First-principles data

Crystal  Case  Functional  Remark  Oxygen-17 quadrupolar coupling C_Q [MHz]
amorphous InGaZnO₄ quenched at 3 K/ps  O atom (bonded to 1 In, 1 Ga and 2 Zn; 2.85 Å from the defect) at an O vacancy (charge +2; the missing O was bonded to 3 Ga; nearest metals Ga at 1.7 Å, Ga at 2.1 Å, Ga at 2.7 Å, Ga at 2.7 Å and In at 3.3 Å)  LAK on r2SCAN geometries  such values missed their lab check; a learned potential made the glass; includes a lasting rearrangement of the glass  -2.50
amorphous oxide of In and Zn in the atomic ratio 1:1  O atom (bonded to 3 In and 1 Zn; 2.74 Å from the defect) at an O vacancy (charge 0; the missing O was bonded to 2 In and 1 Zn; nearest metals In at 1.7 Å, Zn at 1.7 Å, In at 1.8 Å, Zn at 3.4 Å and Zn at 3.5 Å)  LAK on r2SCAN geometries  such values missed their lab check; a learned potential made the glass  4.14
amorphous In-Ga-Zn-O (In:Ga:Zn = 1:3:2)  O atom (bonded to 2 Ga and 1 Zn at 1.82 to 2.08 Å), quenched structure 1, no defects  HSE06 on r2SCAN geometries  such values missed their lab check; a learned potential made the glass  4.82
amorphous In-Ga-Zn oxide (In:Ga:Zn = 2:1:2)  O atom (bonded to 1 Ga and 3 Zn; 2.95 Å from the defect) at interstitial H (charge -1; as H on metal; nearest metals Zn at 1.6 Å, In at 2.1 Å, Zn at 2.5 Å, Ga at 2.5 Å and Zn at 3.2 Å)  LAK on r2SCAN geometries  such values missed their lab check; a learned potential made the glass; usually not the lowest form at this charge; includes a lasting rearrangement of the glass  -2.08
amorphous In₂O₃  O atom (bonded to 4 In at 2.12 to 2.20 Å), quenched structure 4, no defects  r2SCAN with semicore states  such values missed their lab check; a learned potential made the glass; the sign means little, as η is near 1  -1.71
amorphous oxide of In and Ga in the atomic ratio 3:1  O atom (bonded to 3 In; to 4 In without the defect; 3.11 Å from the defect) at an O vacancy holding one H (charge -1; as H on metal; the missing O was bonded to 3 In and 1 Ga; nearest metals In at 2.1 Å, Ga at 2.2 Å, In at 2.5 Å, In at 2.7 Å and In at 3.7 Å)  LAK on r2SCAN geometries  such values missed their lab check; a learned potential made the glass; it may ionize in a larger cell; metals trap two of the electrons, and in HSE06 such forms are almost never as stable as charge +1  4.01